Computed values

[DFT-PBE] Ca2Au2Bi [Cmmm, No. 65]: computed band gap = 0.00 eV
[hybrid DFT (HSE06)] BaSrBiTaO6 [Pc, No. 7]: computed band gap = 3.85 eV